{"compound": "4H-SiC", "space_group": "P63mc", "system": "Co on Si's site, 4H polytype, charge 0, spin 1/2, on the hexagonal site of Si, about Cs symmetry, nucleus: C with 3 Si at 1.88 to 1.90 Å and 1 Co at 1.93 Å, 1.93 Å from the atom with the most spin", "method": "r2SCAN on HSE06 geometries", "remark": "may be spin-contaminated", "net spin on the atom (in its Voronoi cell) [electrons]": -0.033}
{"compound": "alpha-quartz silicon(IV) oxide", "space_group": "#154", "system": "Si self-interstitial (Si_i), charge +3, spin 1/2, about C1 symmetry, nucleus: Si with 3 O at 1.58 to 1.78 Å and 1 Si at 2.61 Å, part of the defect and with the most spin", "method": "DFT-HSE06", "remark": "this charge is never the stable one", "net spin on the atom (in its Voronoi cell) [electrons]": 0.626, "net s spin on the atom (in its PAW sphere) [electrons]": 0.201, "net p spin on the atom (in its PAW sphere) [electrons]": 0.161, "net d spin on the atom (in its PAW sphere) [electrons]": 0.011}
{"compound": "elemental silicon (Si)", "system": "substitutional Co (Co_Si), charge 0, spin 1/2, about C3v symmetry, nucleus: Si with 4 Si at 2.36 to 2.38 Å, 5.92 Å from the atom with the most spin, mean of 6 alike", "method": "DD-PBE0 on HSE06 geometries", "remark": "not fully relaxed; may be spin-contaminated", "net spin on the atom (in its Voronoi cell) [electrons]": -0.008}
{"compound": "monoclinic hafnium(IV) oxide", "system": "substitutional S on the O site (S_O), charge +1, spin 1/2, on the O site with 3 Hf at a mean 2.08 Å, about C1 symmetry, nucleus: Hf with 6 O at 2.05 to 2.25 Å and 1 S at 2.43 Å, 2.43 Å from the atom with the most spin", "method": "DD-PBE0 on HSE06 geometries", "remark": "this charge is never the stable one", "net spin on the atom (in its Voronoi cell) [electrons]": 0.012}
{"compound": "monoclinic gallium sesquioxide", "system": "substitutional Fe on the Ga site (Fe_Ga), charge 0, spin 5/2, on the Ga site with 6 O at a mean 2.00 Å, about Cs symmetry, nucleus: Fe with 6 O at 1.96 to 2.12 Å, part of the defect and with the most spin", "method": "DFT-HSE06", "net spin on the atom (in its Voronoi cell) [electrons]": 4.311, "net s spin on the atom (in its PAW sphere) [electrons]": 0.013, "net p spin on the atom (in its PAW sphere) [electrons]": 0.021, "net d spin on the atom (in its PAW sphere) [electrons]": 4.239}
{"compound": "β-Si3N4", "space_group": "P63/m", "system": "P on N's site, charge -1, spin 1/2, on the N site with 3 Si at a mean 1.74 Å, about C1 symmetry, nucleus: Si with 4 N at 1.70 to 1.74 Å, 3.19 Å from the atom with the most spin", "method": "DFT-HSE06", "remark": "this charge is never the stable one", "net spin on the atom (in its Voronoi cell) [electrons]": 0.034, "net s spin on the atom (in its PAW sphere) [electrons]": 0.013, "net p spin on the atom (in its PAW sphere) [electrons]": 0.019, "net d spin on the atom (in its PAW sphere) [electrons]": 0.002}
{"compound": "ordered Hf0.5Zr0.5O2", "space_group": "#7", "system": "substitutional Fe on the Hf site (Fe_Hf), polar orthorhombic phase, Hf and Zr in alternate (001) planes, charge +2, spin 2, about C1 symmetry, nucleus: Zr with 7 O at 2.01 to 2.35 Å, 3.28 Å from the atom with the most spin", "method": "DFT-HSE06", "remark": "a lower, rearranged state exists; the ground state is unsure", "net spin on the atom (in its Voronoi cell) [electrons]": 0.005, "net s spin on the atom (in its PAW sphere) [electrons]": 0.002, "net p spin on the atom (in its PAW sphere) [electrons]": 0.001, "net d spin on the atom (in its PAW sphere) [electrons]": 0.002}
{"compound": "zinc-blende Si0.5Ge0.5", "system": "vacancy on the Si sublattice complexed with substitutional C on the Si site (V_Si–C_Si), an ordered alloy, charge -1, spin 1/2, about Cs symmetry, nucleus: C with 4 Ge at 2.07 to 2.09 Å, part of the defect, 4.51 Å from the atom with the most spin", "method": "DD-PBE0 on HSE06 geometries", "remark": "the ground state is unsure; may be spin-contaminated", "net spin on the atom (in its Voronoi cell) [electrons]": -0.010}
{"compound": "monoclinic zirconium(IV) oxide", "space_group": "#14", "system": "H interstitial complexed with substitutional N on the O site (H_i–N_O), charge -1, spin 1/2, on the O site with 3 Zr at a mean 2.09 Å, about C1 symmetry, nucleus: Zr with 7 O at 2.03 to 2.28 Å, 3.35 Å from the atom with the most spin", "method": "r2SCAN on HSE06 geometries", "remark": "this charge is never the stable one", "net spin on the atom (in its Voronoi cell) [electrons]": 0.056}